First-principles data

At the r2SCAN level, Sn on Ga's site with added F near the interface of amorphous SiO2 on amorphous InGaZnO4 (model 2) (2.5 Å into the amorphous InGaZnO4 from interface 1) (remark: one site in one model; includes a wider rearrangement of the stack; not checked against measurements) shows a binding energy (positive if bound) relative to interstitial F 7.0 Å into the amorphous InGaZnO4 (Fermi level at the VBM of amorphous InGaZnO4) of -0.37 eV, a binding energy (positive if bound) relative to interstitial F 7.0 Å into the amorphous InGaZnO4 (Fermi level at mid-gap of amorphous InGaZnO4) of 0.17 eV and a binding energy (positive if bound) relative to interstitial F 7.0 Å into the amorphous InGaZnO4 (Fermi level at the CBM of amorphous InGaZnO4) of 0.17 eV.